Computed values

[LDA] C6HF5O (Cc), -2% uniaxial strain along [100]: mean electron mass = 0.98 electron masses